amorphous InGaZnO4 of low density (5.53 g/cm³), Zn atom (bonded to 4 O; 3.35 Å from the defect) at an O vacancy holding two H (charge +2; as one H on metal and a hydroxyl; the missing O was bonded to 1 In and 2 Ga; nearest metals Ga at 1.7 Å, In at 2.2 Å, Ga at 2.5 Å, Zn at 3.0 Å and Ga at 3.5 Å) | HSE06 on r2SCAN geometries (remark: such values missed their lab check; a learned potential made the glass) | ⁶⁷Zn quadrupole coupling constant (C_Q): -11.9 MHz